1T-SnS2-monolayer-supported Mo4 cluster, minimum-energy piled-up or vertical arrangement by r²SCAN+rVV10 → minimum Mo–Mo distance within the cluster 2.45 angstrom, minimum distance to surface S atoms 2.25 angstrom, net Bader charge of the cluster 2.77 e, Hirshfeld-partitioned net spin moment on the supported cluster 0.0 μB, E_adh (vs. isolated cluster at its as-adsorbed geometry, positive if bound) 10.07 eV